Q: What does r2SCAN meta-GGA give for Al4GaLa3O12 (space group Cm, No. 8) (remark: doubtful: the cell and its end members may not have kept one structure)?
A: The mixing energy relative to LaAlO3 and GaAlO3 in the P21/m structure is 42.32 meV atom⁻¹.